Crystal	Symmetry	Functional	Remark	Energy of mixing ΔE_mix (reference states: Hf2TaTe6 and Zr2TaTe6, both in space group C2/m) [meV/atom]
HfZrTaTe6	Cm	HISS	doubtful: it includes the strain energy of another functional's geometry	-0.311